Simulation summary

| crystal | symmetry | system | theory | result |
|---|---|---|---|---|
| ruthenium aluminide (RuAl) | No. 221 | randomly distributed substitutional Ru on Al sites, starting from ferromagnetic order, with defects on 24% of aluminum positions, or 11.8 out of 100 sites in the crystal | PBEsol | typical nearest-neighbor distance d(Al–Al) 2.91 angstrom; typical nearest-neighbor distance from Al to Ru 2.55 angstrom; typical nearest-neighbor distance d(Ru–Ru) 2.57 angstrom |
| cobalt disilicide (CoSi2) | No. 225 | randomly distributed substitutional Al on Si sites, 9% of Si sites, equivalent to 5.8 per 100 total lattice sites | PBEsol | typical nearest-neighbor distance d(Al–Al) 3.76 angstrom; typical nearest-neighbor distance from Al to Co 2.36 angstrom; typical nearest-neighbor distance from Al to Si 2.65 angstrom; typical nearest-neighbor distance d(Co–Co) 3.71 angstrom; typical nearest-neighbor distance from Co to Si 2.29 angstrom; typical nearest-neighbor distance d(Si–Si) 2.64 angstrom |